Computed values

| formula | system | method | remark | IR band intensity per simulation cell (electric field along the surface normal) [km/mol] |
|---|---|---|---|---|
| Si(100)-(2×1), with one NH2 and one H on each dimer, and every NH2 on the same side of the row | band of the antisymmetric Hf-Cl stretch of Cl bonded to Hf (mixed with the motion of the slab's own bonds; one mode per cell) at the reacting site after the step N-H* + HfCl4 → N-HfCl3* + HCl, 1.2 nm² cell | r2SCAN+rVV10 | not checked against measurements; this method's intensities are noisy on Si and Ge, and weak ones by twofold or more; the product may have lower forms; less sure, as it couples to atoms that were held | 1.7 |